Q: What does r2SCAN give for the Pt–S complex (Pt(Si)–S(Si)) in diamond cubic Si (space group Fd-3m) (net spin 0 μB at charge +2 and 1 μB at charge +1) (remark: such energies were too low in their lab check)?
A: The Eem^vert (e⁻ capture, initial q = +2) is 0.58 eV, the vertical excitation energy from the defect level to the CBM, initial charge state +1 is 0.75 eV and the vertical optical ionization energy, hole to the valence band, initial charge state +2 is 0.19 eV.

Task: estimate the rev-vdW-DF2 result for the reaction N2H4* → NH2NH* + H* on Mo(321) precovered with 1.2 C6H6 per nm² (1.67 nm² cell) (remark: this method missed its lab check on clean surfaces' barriers; any barrier to entering the layer is left out).
Answer: transition-state level on the energy profile, with the gas-phase reactant as zero -1.22 eV

Q: What does r2SCAN give for the In–Zr complex (In(Hf)–Zr(Hf)) in baddeleyite-type HfO2 (charge -1) (remark: such values missed their lab check)?
A: The O 1s initial-state CLS (binding-energy scale, perfect-crystal reference) of one atom at a distance of 0.7 Å from the defect centre is -0.37 eV, the initial-state ΔEB(O 1s), defective minus perfect crystal, for a single atom 2.4 Å from the defect centre (lower signed value of 2 site types there) is -0.45 eV, the O 1s BE shift vs. defect-free bulk in the initial-state approximation (single atom 2.4 Å from the defect centre, higher-valued of 2 environments at this distance) is -0.17 eV, the O 1s initial-state CLS (binding-energy scale, perfect-crystal reference) of one atom at a distance of 2.5 Å from the defect centre is -0.38 eV, the initial-state O 1s BE shift vs. the perfect crystal (avg. of 2 atoms, 2.9 Å from defect center) is -0.16 eV and the initial-state ΔEB(O 1s), defective minus perfect crystal, for a single atom 3.0 Å from the defect centre (lower signed value of 2 site types there) is -0.49 eV.

Q: What does DD-PBE0 on HSE06 geometries give for C on Si's site next to Hf on Si's site in α-quartz SiO2 (space group P3221) (charge +1, spin 1/2, about C1 symmetry, nucleus: Si with 4 O at 1.59 to 1.68 Å, 1.68 Å from the atom with the most spin)?
A: The Voronoi spin population of the atom is -0.006 electrons.

Task: estimate the optB88-vdW//rev-vdW-DF2 result for the dissociation of adsorbed NHN into adsorbed N2 and H on Rh(100) (remark: the same calculation in rev-vdW-DF2 missed its lab check).
Answer: activation barrier relative to the adsorbed reactant 0.85 eV

Q: What does PBEsol on HSE06 geometries give for the F–vacancy complex (F(O)–V(Mg)) in periclase (MgO) (charge +1, spin 1, about Cs symmetry, nucleus: F with 5 Mg at 2.08 to 2.20 Å, part of the defect, 4.32 Å from the atom with the most spin) (remark: HSE06, which gave the structure, may spread the hole too far; in a test radical the isotropic part was over 25% off the all-electron value)?
A: The isotropic ¹⁹F hyperfine coupling constant is -2.43 MHz and the anisotropic hf coupling A_aniso of ¹⁹F (A∥ = A_iso + 2A_aniso) is 1.06 MHz.

Q: What does harmonic transition-state theory on rev-vdW-DF2 give for the reaction Ni(acac)2* → Ni(CH3C(O)CC(CH3)O)(acac)* + H* on Al/Ni-terminated NiAl(110) precovered with 11.0 H per nm² (1.64 nm² cell, acac: acetylacetonate) (remark: this method missed its lab check on clean surfaces' barriers; may be too fast, as any rise to the separated fragments isn't counted)?
A: The log10 k_fwd (s⁻¹) at 200 °C is -10.5, the log10 k_fwd (s⁻¹) at 300 °C is -6.6, the log10 k_fwd (s⁻¹) at 400 °C is -3.8 and the log10 of the reactive sticking probability at 300 °C, assuming no blocking by the layer is -10.5.

Task: estimate the r2SCAN result for a Ga atom (bonded to 4 O; 3.87 Å from the defect) at interstitial H (charge -1; as H on metal; nearest metals Zn at 1.9 Å, In at 1.9 Å, Zn at 2.1 Å, Zn at 2.2 Å and In at 3.4 Å) in amorphous In-Ga-Zn oxide (In:Ga:Zn = 2:1:3) (remark: not checked against measurements; a learned potential made the glass; usually not the lowest form at this charge; includes a lasting rearrangement of the glass; without the cell's charged background, about 0.2 eV higher per unit of positive charge; with the core hole its sign may differ).
Answer: Ga 1s binding energy shift in the initial-state approximation, relative to the Ga mean in the pristine film -0.12 eV and Ga 1s BE shift (initial state only, same atom, defective minus pristine) -0.29 eV

Q: What does PBEsol ΔSCF on r2SCAN+rVV10 geometries give for a C atom (in C5CrO5; bonded to O and Cr; one of 5 alike) of the adsorbed product of the step Cr(CO)6 → Cr(CO)5* + CO on hydroxyl-covered (0001) face of alpha-Al2O3 bearing 15.3 bridged OH groups per square nanometre (coverage 0.73 per nm²) (remark: not checked against measurements; the product may have lower forms; less sure, as electrons probably drifted into a level that the hole pulls down)?
A: The change in carbon 1s binding energy from that of carbon bonded to oxygen and chromium in Cr(CO)6 vapor is -2.17 eV.

Q: What does r2SCAN+rVV10 give for the clean Ru(10-10) surface after uptake of 4.4 S atoms/nm² (0.92 nm² cell) (remark: r2SCAN+rVV10's magnetism here may be an artefact; this method missed its lab check on level shifts)?
A: The work function is 4.86 eV and the Δφ vs. the unmodified surface is 0.00 eV.

Q: What does PBEsol give for the band of the umbrella of CH3 bonded to Al (one mode per cell) at the reacting site after the step SiMe3* → SiMe2* + Me* (earlier: SiMe3(NMe2) dissociates at its bond to NMe2) on uncovered (111) face of aluminum (1.1 nm² cell) (remark: not checked against measurements; the product may have lower forms)?
A: The IR intensity per cell from the dynamic dipole normal to the surface is 3.9 km/mol.

Task: estimate the r2SCAN+rVV10//rev-vdW-DF2 result for NH3* + F* → NH2* + HF* over Ir(211) at an F precoverage of 12.8 per nm² (1.09 nm² cell) (remark: the same calculation in rev-vdW-DF2 missed its lab check on clean surfaces' barriers; it binds differently on the clean surface).
Answer: coverage-induced shift of the transition-state energy from its clean-surface value, both relative to the gas phase 0.81 eV